According to HSE06+D3(BJ)//r2SCAN+rVV10, a supported Bi_6 cluster on bare InP(110) (best structure from the search, no reaction with the substrate) (remark: the same calculation in r2SCAN+rVV10 missed its lab check) has an energy gain per atom on clustering of isolated adatoms (positive if clustering is favourable) of 0.83 eV, an E$_{b}$/n relative to isolated gas-phase atoms (positive = bound) of 2.90 eV and a splitting energy into 4-atom + 2-atom adsorbed clusters of 1.16 eV.
According to DFT (r2SCAN), O on C's site next to Ti on Si's site in 4H-SiC in P63mc (4H polytype, charge -1, Cs symmetry, local vibrational mode: the only one, in a phonon gap) has a kinetic energy distribution (KED) fraction for one carbon atom in the vicinity of the defect of 0.25, a kinetic energy distribution (KED) fraction for the O atom in the defect of 0.20, a fraction of the mode's kinetic energy on a Si atom 1.69 Å from the defect's O atom (larger fraction of 2 such atoms) of 0.08 and a kinetic energy fraction of the mode localized on the smaller contributor of the 2 Si neighbors at 1.69 Å from the defect O of 0.07.
At the HSE06 on r2SCAN+rVV10 geometries level, polar orthorhombic (Pca21) HfO2 with Al on 6.25% of the cation sites and Nb on 6.25% of the cation sites ((001) film at -2% biaxial strain, one quasi-random Hf28Al2Nb2O64 cell, uniform polarization reversal with the polar and spacer layers swapping roles) (remark: not checked against measurements) shows a polarization reversal barrier of 82.6 meV per formula unit.
At the DFT (r2SCAN) level, an O atom (bonded to 4 In; 3.37 Å from the defect) (the higher in shift of 2 such) at an O vacancy (charge +2; the missing O was bonded to 2 In and 1 Zn; nearest metals In at 2.4 Å, Zn at 2.5 Å, In at 2.6 Å, In at 3.3 Å and In at 3.6 Å) in amorphous In-Ga-Zn-O (In:Ga:Zn = 10:1:1) (remark: not checked against measurements; a learned potential made the glass; the structure isn't a minimum in HSE06; includes a lasting rearrangement of the glass; without the cell's charged background, about 0.2 eV higher per unit of positive charge; with the core hole its sign may differ) shows an O 1s BE shift (initial state only) vs. mean O BE of the defect-free film of 0.49 eV and an initial-state O 1s core-level binding energy shift relative to the same atom in the defect-free structure of 0.05 eV.
According to r2SCAN+rVV10, the band of the O-H stretch of weakly hydrogen-bonded OH bonded to Si (the lower in wavenumber of 2 such; one mode per cell) at the reacting site before the step O-SiMe3* + SiCl4 → O-SiCl3* + SiMe3Cl (earlier: SiMe3(NMe2) binds at O-H and loses NMe2 as HNMe2) on OH-terminated α-cristobalite SiO$_{2}$(101) with 4.9 single Si-OH groups per nm² (computational cell 1.6 nm² in area) has a d$_{avg}$ of the bonds involved in the stretching mode of 0.968 Å, a Cartesian spring constant between the bonded atoms along the internuclear axis of 47.1 eV/Å² and a HB length (H...O) of 2.34 Å.
At the DFT (r2SCAN) level, a free-standing [001] NW (diameter 0.58 nm) of HfSi$_{2}$ (hafnium disilicide) in Cmcm, No. 63 (6 atoms/cell, cell formula Hf$_{2}$Si$_{4}$) (remark: this method missed its lab check on elements' work functions) shows a work function Φ of 4.17 eV.
According to HSE06 on r2SCAN geometries, I-doped wurtzite CdS (P6₃mc) with 6.25% of the S sites replaced by I (1.2×10²¹ cm⁻³) (ordered neutral dopants, r2SCAN+rVV10 lattice parameters of the pristine host, spin-orbit coupling neglected) (remark: not checked against measurements) has a rigid-band E$_{F}$ − E$_{CBM}$ of the pure host at equal electron concentration of 1.377 eV and a g(E$_{F}$) of the undoped host in the rigid-band model at equal electron concentration of 2.2e+21 per eV per cm³.
At the transition-state theory on RPBE//r2SCAN+rVV10 level, the reaction H* + H* → H2(g) (recombinative desorption) at neighbouring atoms of two dimers in one row (Ge-H and Sn-H) on Ge(001) surface with a 2×1 surface unit cell and H termination (slab model with a 2.56 nm² lateral cell) (remark: r2SCAN+rVV10 missed its lab check on barriers) shows a log10 of the rate coefficient for crossing the barrier, in s⁻¹, at 300 °C of 3.8, a log10 of the rate coefficient for crossing the barrier, in s⁻¹, at 400 °C of 5.2 and a log10 of the rate coefficient for crossing the barrier, in s⁻¹, at 500 °C of 6.2.
At the detailed balance with unit sticking on r2SCAN+rVV10//rev-vdW-DF2 level, AlClI$_{2}$ on Al-terminated D0₂₃-ZrAl$_{3}$(110) (remark: the same calculation in rev-vdW-DF2 missed its lab check on binding energies; some starts fell apart, so it may be short-lived) shows a log10 k$_{des}$(200 °C) in s⁻¹ of -9.6, a log10 k$_{des}$(300 °C) in s⁻¹ of -5.0 and a log10 k$_{des}$(400 °C) in s⁻¹ of -1.7.
At the harmonic transition-state theory on optB88-vdW//rev-vdW-DF2 level, the reaction Rh(C2H4)2(Cp)* → Rh(C2H4)(Cp)* + C2H4* on Rh(211) precovered with 11.2 H per nm² (1.78 nm² cell) (remark: the same calculation in rev-vdW-DF2 missed its lab check on clean surfaces' barriers; may be too fast, as any rise to the separated fragments isn't counted; further bonds break past the saddle) shows a log10 of the reactive uptake coefficient at 300 °C, excluding site blocking by the layer of 0.0.
According to PBE0-D3(BJ) on r2SCAN+rVV10 geometries, the reaction Si-O + NH3 → Si-NH2 + H-O of one molecule with one Si-O bond in Si$_{30}$B$_{8}$O$_{72}$ glass (a borosilicate with cation ratio B:Si = 4:15) (at one 1.62 Å bond selected for a low transition-state energy, attacked Si coordinated by 4 O, leaving O by 1 B and 1 Si, Si–O–B angle 126°) (remark: not checked against measurements; the glass is a bond-switching model) has an energy of the unreacted molecule adjacent to the bond vs. the isolated molecule and guest-free glass of -0.18 eV.
At the PBEsol with a finer k-mesh on r2SCAN+rVV10 geometries level, a short-circuited V(110)/wurtzite GaN(0001)/V(110) capacitor (N = 8 cation layers, bcc V electrodes in-plane strained to the film, one domain) (remark: the same calculation in r2SCAN+rVV10 missed its lab check; an interface reacted; a band edge is near the Fermi level in r2SCAN+rVV10, so carriers may spill into the film; includes any change in the interface's bonding) shows a ferroelectric modulation of the electron barrier height (polarisation away from minus towards the electrode) of -1.05 eV.
According to LDA + Kubo-Greenwood on PBEsol geometries, Co$_{50}$Mo$_{50}$ in amorphous form (quenched from the melt, spins initialised parallel, no thermal vibrations, 1/ρ = 1/ρ↑ + 1/ρ↓) (remark: the same calculation in PBEsol missed its lab check on glasses; spin mixing could raise it; a learned potential made the glass) has a residual electrical resistivity of 106 uOhm cm.
At the PBEsol (partly with r2SCAN force constants) + T-matrix and Boltzmann transport level, N on O's site in bixbyite In2O3 in Ia-3 (charge -1, no free-carrier scattering, 1e20 defects/cm³) (remark: the same calculation in r2SCAN missed its lab check on dopants that give free carriers; the defect's scattering is probably a little low) shows an average phonon-defect scattering rate at 0.5 THz due to force-constant changes only of 0.0036 ns⁻¹, an average phonon-defect scattering rate at 1 THz due to force-constant changes only of 0.057 ns⁻¹, an average phonon-defect scattering rate at 1.5 THz due to force-constant changes only of 0.30 ns⁻¹, an average phonon-defect scattering rate at 2 THz due to force-constant changes only of 1.1 ns⁻¹, an average phonon-defect scattering rate at 3 THz due to force-constant changes only of 6.3 ns⁻¹ and an average phonon-defect scattering rate at 4 THz due to force-constant changes only of 11 ns⁻¹.
At the HSE06 ΔSCF on r2SCAN+rVV10 geometries level, a surface Cu atom (bonded to O, and to Cl of the adsorbate; 0.6 Å below the adsorbate-free surface's top heavy atom) beside reacted SiH2Cl2 (split into ClH2Si (on Cu and O) and Cl (on Cu)) on bare Cu2O(111) (coverage 0.81 per nm²) (remark: its lab check passed, but had no case like this; another termination may be more stable; the surface is metastable, as it has a lower form; includes a rearrangement of the slab; its calibration, in a metal, may not carry over; other products may be lower; less sure for a transition metal in a compound) shows a Cu 2p3/2 core ionization energy (relative to the vacuum level of the surface with no adsorbate, calibrated using one experimental peak) of 937.85 eV.
According to r2SCAN+rVV10, the reaction O-AlEt2* + H2O2 → O-AlEt(OEt)* + H2O (oxidant's insertion; following O-H* + AlEt3 → O-AlEt2* + C2H6; the grafted Al is bonded to one O and one OH of the surface) on α-Al$_{2}$O$_{3}$(0001), hydroxylated, 15.3 bridging OH groups/nm² (slab model with a 1.37 nm² lateral cell) has a d(Al–O) at the TS (bond formed) of 2.01 Å, a d(C–O) at the TS (bond formed) of 2.51 Å, a d(H–O) at the TS (bond formed) of 1.99 Å, a d(Al–C) at the TS (bond cleaved) of 2.11 Å, a TS bond length of the O–O bond that is cleaved of 1.63 Å and a d(O–H) at the TS (bond cleaved) of 0.97 Å.
According to r2SCAN-D4/SMD//B3LYP-D4, the cleavage of the Si–N bond in the cluster model Si(OSiH$_{3}$)$_{2}$(NH$_{2}$)–NHSiH$_{3}$ of silicon oxynitride by HF with H$_{3}$PO$_{4}$ in water (extra explicit H2O: 3, etchant: 1 mol/L, preassociated, mechanism: associative) (remark: this method missed its lab check) has a free energy of the pre-reaction complex with respect to the isolated reactants at 25 °C of -2.6 kJ/mol, a G$_{rel}$ of the 1st TS (forming Si–O bond, 25 °C, zero at separated reactants) of 9.4 kJ/mol, a Gibbs free energy at 25 °C of adduct intermediate Int1 referenced to the infinitely separated reactants of -22.2 kJ/mol, a free energy of the second transition state (2 hydrogen transfers) with respect to the isolated reactants at 25 °C of -8.7 kJ/mol, a G$_{rel}$ of intermediate 2 (adduct, 25 °C, reference: reactants at infinite separation) of -28.8 kJ/mol and a G$_{rel}$ of TS3 (Si–F formation + H transfer, 25 °C, zero at isolated reactants) of 2.6 kJ/mol.
At the ωB97X-D3(BJ) level, gaseous Mn(CF3)(CO)4⁻ (doublet, anion of: tetracarbonyl(trifluoromethyl)manganese) shows a shortest centre–ligand Mn–C bond distance of 1.798 Å, a longest Mn–C distance from the central atom to a ligand of 2.059 Å, a smallest C–Mn–C valence angle of 88 ° and a max. bond angle C-Mn-C of 169 °.
At the harmonic transition-state theory on r2SCAN+rVV10//rev-vdW-DF2 level, IrF$_{6}$* → IrF$_{5}$* + F* on Ir(211) precovered with 11.0 F/nm² (slab area 1.09 × 10⁻¹⁴ cm² per cell) (remark: the same calculation in rev-vdW-DF2 missed its lab check on clean surfaces' barriers; the layer rearranges into a higher form than its reference, and a lower one may exist; the barrier may be too high, as the path starts above the reactants' lowest state; a lower path, on which other bonds change too, may exist; may be too fast, as any rise to the separated fragments isn't counted) shows a log10 of the forward rate constant in s⁻¹ at 200 °C of 1.5, a log10 of the forward rate constant in s⁻¹ at 300 °C of 3.5 and a log10 of the forward rate constant in s⁻¹ at 400 °C of 4.9.
At the B3LYP-D4/C-PCM level, the second transition state in the aqueous cleavage of the Ge-O bond of Ge(OH)3-OH by water (3 further explicit waters, in pure water, associative path; at this point: 2 H transfers) shows an interatomic distance r(Ge-O) for the bond to the departing group of 1.841 Å and an imaginary-mode frequency ν$_{i}$ (magnitude) of 627 1/cm.
According to r2SCAN on HSE06 geometries, Ga on Ge's site next to Si on Ge's site in rutile GeO2 in P42/mnm (charge 0, spin 1/2, about Cs symmetry, nucleus: Si with 6 O at 1.74 to 1.84 Å, part of the defect, 1.84 Å from the atom with the most spin) has a Voronoi atomic spin population ρ of -0.009 electrons.
At the hybrid DFT (HSE06) level, Os on the Hf site in baddeleyite-type hafnia (charge +2, spin 1, about C1 symmetry, nucleus: Os with 7 O at 1.88 to 2.09 Å, part of the defect and with the most spin) (remark: transition-metal guests' couplings missed their lab check; the orbital term is left out, and may be large; the isotropic part lacks core polarization; in a test radical the isotropic part was over 25% off the all-electron value) shows an Os-189 anisotropic HFCC b (A∥ = a + 2b) of 23.7 MHz.
At the r2SCAN+rVV10 level, a RuAl(110)/Pca2_1-Hf$_{0.5}$Zr$_{0.5}$O$_{2}$(001)/RuAl(110) heterostructure under short-circuit boundary conditions (8 cation planes thick, ordered alloy, CsCl-type RuAl strained to fit the film, abrupt single-domain model, polarization counted from cubic fluorite, with 1 O added for each outermost cation at its top interface, polarized toward the top interface) (remark: not checked against measurements; includes any change in the interface's reconstruction) shows an excess-oxygen formation energy at the initially stoichiometric interface (uncorrected, chemical potential set by O$_{2}$ at 0 K) of -3.87 eV per O added.
According to rev-vdW-DF2, the band of the up-and-down vibration of H bonded to three Ru (mixed with the in-plane vibration of H bonded to three Ru; one mode per cell) at the reacting site before the step SiH3* → SiH2* + H* (earlier: SiH4 dissociates at its bond to H) on bare Ru(0001) (1.0 nm² cell) (remark: such values missed their lab check in r2SCAN+rVV10; other bonds also changed, which the equation doesn't show) has a vibrational frequency in the harmonic approximation of 1248 1/cm.